Simulation summary

crystal  symmetry  system  theory  result
MgCdZn<sub>2</sub>S<sub>4</sub> (magnesium cadmium zinc sulfide)  I-42m, No. 121  (110) surface plane  r²SCAN  surface energy 0.55 J m⁻²
Ni2PtS  I4/mmm  -  r²SCAN  formation energy -0.20 eV atom⁻¹
V-Ni-Pt compound V<sub>2</sub>Ni<sub>2</sub>Pt  Immm, No. 71  -  r²SCAN  shear modulus 102 GPa; E 261 GPa
Cl<sub>14</sub>CsNi<sub>7</sub>Si<sub>7</sub>Y<sub>14</sub>  P-6, No. 174  -  r2SCAN+rVV10  mean surface energy of the equilibrium morphology 0.22 J m⁻²; Wulff area ratio A<sub>hkl</sub>/A<sub>total</sub> for the dominant form 84 %; flatness of the equilibrium crystal shape 9.48; elongation of the equilibrium crystal shape 1; equilibrium morphology sphericity 0.45